DFT results

1. BaNi₄Sb₁₂ (Im-3): r2SCAN volume-specific absorption cross-section σ_abs/V of a small sphere in H₂O (400–700 nm) 11 μm²/μm³, volume-specific absorption cross-section σ_abs/V of a small sphere in H₂O (700–1350 nm) 4.5 μm²/μm³
2. La₃AuIn₃Ge₂ (P-62m): r2SCAN volume-specific absorption cross-section σ_abs/V of a small sphere in H₂O (400–700 nm) 13 μm²/μm³, volume-specific absorption cross-section σ_abs/V of a small sphere in H₂O (700–1350 nm) 4.1 μm²/μm³
3. Ag₄OF₂ (I4/mmm): r2SCAN volume-specific absorption cross-section σ_abs/V of a small sphere in H₂O (400–700 nm) 8.8 μm²/μm³, volume-specific absorption cross-section σ_abs/V of a small sphere in H₂O (700–1350 nm) 0.24 μm²/μm³
4. CaNiGa₃ (I4mm): r2SCAN volume-specific absorption cross-section σ_abs/V of a small sphere in H₂O (400–700 nm) 20 μm²/μm³, volume-specific absorption cross-section σ_abs/V of a small sphere in H₂O (700–1350 nm) 4.5 μm²/μm³
5. Heusler Ni₂CuSb: r2SCAN volume-specific absorption cross-section σ_abs/V of a small sphere in H₂O (400–700 nm) 17 μm²/μm³, volume-specific absorption cross-section σ_abs/V of a small sphere in H₂O (700–1350 nm) 12 μm²/μm³
6. LuPtP (P-6m2): r2SCAN volume-specific absorption cross-section σ_abs/V of a small sphere in H₂O (400–700 nm) 18 μm²/μm³, volume-specific absorption cross-section σ_abs/V of a small sphere in H₂O (700–1350 nm) 9.7 μm²/μm³
7. Y₄Rh₂Cu (R-3m): r2SCAN volume-specific absorption cross-section σ_abs/V of a small sphere in H₂O (400–700 nm) 22 μm²/μm³, volume-specific absorption cross-section σ_abs/V of a small sphere in H₂O (700–1350 nm) 7.0 μm²/μm³
8. PdPt₄Se₈ (R-3m): r2SCAN volume-specific absorption cross-section σ_abs/V of a small sphere in H₂O (400–700 nm) 17 μm²/μm³, volume-specific absorption cross-section σ_abs/V of a small sphere in H₂O (700–1350 nm) 6.1 μm²/μm³